Compound, Symmetry, Method, Volume [Å³ per atom]
ordered Cd0.5Hg0.5Te, "P3m1, trigonal", DFT-HSE06, 35.4